ωB97M-V/C-PCM//B3LYP-D4 run on the aqueous reaction CH3C(O)OOH + SiH(CH3)3 → CH3COOH + Si(OH)(CH3)3, undissociated molecules at 1 mol/L in pure water, no explicit solvent (remark: checked against only a few measurements) finished: free-energy change ΔG from reactants to products at 25 °C = -434.0 kJ mol⁻¹
HSE06 at r²SCAN's lattice run on rutile O2Sn in P42/mnm, Ga_{Sn}–N_{O}, C1-symmetric defect with net charge +4 finished: mean separation of the defect's nitrogen atom from 2 neighbouring oxygen atoms = 1.250 Å
DFT-HSE06 run on theta-Al2O3, Hf_{Al}–V_{Al}, charge -1, spin 1/2, on the Al site with 4 O at a mean 1.77 Å and the Al site with 6 O at a mean 1.93 Å, about Cs symmetry, nucleus: Al with 6 O at 1.84 to 2.05 Å, 1.89 Å from the atom with the most spin, mean of 2 alike (remark: the isotropic part lacks core polarization) finished: isotropic hyperfine parameter a for ²⁷Al = -24.4 MHz, ²⁷Al anisotropic hyperfine constant b (A∥ = a + 2b) = 1.20 MHz
r²SCAN with a full core hole run on amorphous Ga-Zn oxide (Ga:Zn = 1:1), O atom (neighbours Ga at 1.84 Å (which has 4 O), Ga at 1.85 Å (4 O), Zn at 1.93 Å (4 O); 3.76 Å from the defect) at an O vacancy (charge +2; the missing O was bonded to 2 Ga and 1 Zn; nearest metals Ga at 1.9 Å, Zn at 2.0 Å, Ga at 2.7 Å, Ga at 3.3 Å and Zn at 3.4 Å), 1 eV broadening, energy scale calibrated to ZnO's measured peak (remark: not checked against measurements; a learned potential made the glass) finished: X-ray absorption cross-section σ at O K-edge peak 1 of 3 = 1.32 Mb, oxygen K-edge photoabsorption cross section at peak 2 of 3 = 0.40 Mb, oxygen K-edge X-ray absorption cross section at peak 3 of 3 = 0.40 Mb
HSE06 (relaxed in HSE06) run on interstitial O in amorphous In-Zn oxide (In:Zn = 5:1), at a site where it rests at charge 0 as a peroxide ion, with O bonded to In at 2.26 Å, In at 2.33 Å, and O bonded to Zn at 2.06 Å, In at 2.29 Å, In at 2.36 Å (remark: a learned potential made the glass; not checked against measurements, and a related check on crystals missed; one site in one model; a lower form of another sort isn't counted) finished: trap depth E_c − E_t (0/−) = 0.12 eV, trap level E_t − E_v (0/−) = 1.72 eV
B2GP-PLYP-D3(BJ)//ωB97X-D3(BJ) run on gas-phase ion-pair formation e⁻ + PdCpH → PdCp⁺ + H⁻ + e⁻ (remark: not checked against measurements) finished: thermodynamic threshold energy at 0 K = 8.80 eV
DFT-HSE06 run on ordered Hf0.5Zr0.5O2 in Pc, W_{Hf}–V_{O}, polar orthorhombic phase, Hf and Zr in alternate (001) planes, charge +1, spin 1/2, on the O site with 2 Hf and 2 Zr at a mean 2.19 Å, about C1 symmetry, nucleus: Zr with 6 O at 2.06 to 2.23 Å, 3.41 Å from the atom with the most spin (remark: hardly checked against measurements for such a metal; the isotropic part is numerically unsure by about 3 MHz; the isotropic part lacks core polarization) finished: a_iso(⁹¹Zr) = 14.9 MHz
r²SCAN+rVV10 run on hydroxylated α-cristobalite SiO2(101) (single silanols, 4.9 OH/nm²), loss peak (mostly the O-H stretch of hydrogen-bonded OH bonded to Si) in the infrared difference spectrum (after less before, reacting groups only, field normal to the surface, 20 cm-1 line width) of the step Zn-O-H* + HfCl4 → Zn-O-HfCl3* + HCl (earlier: ZnMe2 binds at O-H and loses Me as CH4, then H2O replaces the grafted group's Me with OH, releasing CH4), 1.6 nm² per periodic cell (remark: such values missed their lab check in r2SCAN+rVV10; the product may have lower forms) finished: harmonic normal-mode frequency = 2988 cm⁻¹
r²SCAN with semicore states run on indium gallium oxide (amorphous, 2 In per 1 Ga), O atom (bonded to 3 In at 2.07 to 2.24 Å), quenched structure 8, no defects (remark: such values missed their lab check; a learned potential made the glass) finished: oxygen-17 quadrupolar coupling C_Q = -3.93 MHz
ωB97M-V//r²SCAN+rVV10 run on ZnEt2 adsorbed on bare zinc-blende ZnS(110), non-dissociative adsorption, θ = 0.82 nm⁻² (remark: the same calculation in r2SCAN+rVV10 missed its lab check) finished: E_slab+ads − E_slab − E_ads,free = -1.06 eV
r²SCAN ΔSCF run on indium gallium oxide (amorphous, 1 In per 1 Ga), In atom (with a share of the trapped electrons; neighbours O at 2.18, 2.20, 2.27 and 2.33 Å; nearest metal Ga at 2.60 Å; 2.45 Å from the defect) at interstitial H (charge -1; as a hydroxyl; nearest metals In at 2.4 Å, Ga at 2.6 Å, In at 2.8 Å, Ga at 3.1 Å and Ga at 3.3 Å) (remark: not checked against measurements; a learned potential made the glass; metals trap two of the electrons, and in HSE06 such forms are almost never as stable as charge +1; without the cell's charged background, about 0.2 eV higher per unit of positive charge) finished: In 3d core-level binding energy shift relative to the In average in the defect-free film = -0.18 eV
HSE06 on r²SCAN geometries run on InGaZnO4 (R3m) containing 1.4×10²¹ cm⁻³ of Sc_Ga defects (11.1% of Ga sites), crystalline, separate Ga and Zn layers, periodic dopants (q = 0), undoped r2SCAN cell, w/o SOC (remark: not checked against measurements) finished: number of delocalized host-band carriers per dopant atom = 0.00, theoretical band gap E_g of the undoped host = 2.995 eV, theoretical E_g between filled and empty bands (doped supercell, sampled k-points) = 3.118 eV
r²SCAN ΔSCF on r²SCAN+rVV10 geometries run on fluorinated monoclinic HfO2(-111) surface (18.3 F/nm²), C atom (bonded to 2 H, C and Zn; C-C 1.53 Å, C-Zn 1.96 Å) of intact adsorbed ZnEt2, θ = 0.76 nm⁻² (remark: its lab check passed, but had no case like this; the surface is metastable, as it has a lower form; a bond of the surface opens) finished: E_B(C 1s) (adsorbate-free surface E_vac = 0, calibrated to one experimental line) = 289.63 eV
rev-vdW-DF2 run on otherwise clean Si0.25Ge0.75(001)-2×1, band of the Si-H stretch of SiH bonded to three Ge (one mode per cell) at the reacting site before the step H* + H* → H2(g) (at neighbouring atoms of two dimers in one row (Si-H and Si-H)), 2.5 nm² per periodic cell finished: bond length averaged over the stretching bonds = 1.510 Å
r²SCAN on HSE06 geometries run on N2OSi2 in Cmc21, point defect Bi_{Si}, charge -2, spin 1/2, about C1 symmetry, nucleus: Si with 1 O at 1.63 Å and 3 N at 1.64 to 1.79 Å, 2.95 Å from the atom with the most spin (remark: this charge is never the stable one) finished: net spin within the atom's Voronoi cell = 0.006 electrons
r²SCAN+rVV10 run on Pt/RuAl(110) (single adatom, bare surface) (remark: this method missed its lab check on barriers; the program warned about an electronic state; the slab's magnetism may be an artefact) finished: E_d (hopping, easiest direction) = 0.612 eV